## VMo₃S₇Se (Cm), -1% [001] uniaxial strain
rVV10 results
volume: 18.5 Å³/atom

## Pd₇Al₃ (C2/m), -0.8% (010) biaxial strain
HSE results
volume: 14.3 Å³/atom

## Zr₃Fe₂Co (P4/mmm)
GGA-PBEsol results
volume: 15.3 Å³/atom

## ScPt5As (P4/mmm)
rMS-RPBEl results
volume: 16.1 Å³/atom

## Cr2RhPt (Cmmm)
GGA-PBEsol results
remark: not the ground state; doubtful
volume: 12.8 Å³/atom

## K₂PbSnGeSe₄ (Cm)
PET-MAD-S 1.6 (machine-learned potential) results
volume: 29.8 Å³/atom

## CaPdCuGa₂ (I4̄m2), pressurized to 7.5 GPa
r²SCAN results
volume: 16.9 Å³/atom

## ThCuSbO (P4/nmm)
MACE-MPA-0 (machine-learned potential) results
volume: 19.2 Å³/atom

## FeCoNi₄ (Pmmm)
r²SCAN results
volume: 10.7 Å³/atom

## Sn₆Ge₇Si₃ (Pm)
r²SCAN results
volume: 26.7 Å³/atom

## La₂Ru₂PbSi (P4mm)
PET-OMat-S (machine-learned potential) results
volume: 24.2 Å³/atom

## Ca₂Ni₃As (R3̄m)
PET-OMat-S (machine-learned potential) results
volume: 16.1 Å³/atom

## ZrPt2Sn (P42/mmc)
SevenNet-0 (machine-learned potential) results
remark: doubtful: it relaxed to a cell whose proportions differ from the given one's by over 8%
volume: 19.0 Å³/atom

## TaReGe (P6̄2m)
PET-OMat-S (machine-learned potential) results
volume: 15.7 Å³/atom

## Hf₃Pd₂Sn₃ (P6̄2m)
r2SCAN+SOC results
volume: 20.2 Å³/atom

## LaReIn₅ (P4/mmm)
r²SCAN results
volume: 24.8 Å³/atom